r2SCAN meta-GGA gives Ba2Au4Ga3Si in P-4m2 a position of the reflectivity dip of 670 nm and a dip reflectance of 61 %. r²SCAN+rVV10 predicts that SbSe3Y4 in #139 has a position of the reflectivity dip of 570 nm and a dip reflectance of 10 %.